When tetragonal Sc2PdAg(110) [P4/mmm, #123] (d_slab = 11.7 Å) is calculated with vdW-DF3-opt2 (remark: doubtful: the k-mesh, or the interpolation on it, may be too coarse), the DOS within ~0.2 eV of E_F is 0.871 states/eV per atom.

When neutral antisite Fe on the Ni sublattice (14-fold site) in monoclinic YFe4Ni8 [C2/m, #12] (26-atom cell, chemical potentials of the pure elements) is calculated with hybrid DFT (HSE06) (remark: doubtful: it includes the strain energy of another functional's geometry), the defect formation enthalpy ΔH_f is 0.25 eV.